Simulation summary

At the r²SCAN+rVV10 level, Ge7Si (space group P-43m, #215) (remark: doubtful: it includes the strain energy of another functional's geometry) shows a mixing enthalpy (reference states: Si and Ge, both in space group Fd-3m) of 5.484 meV/atom.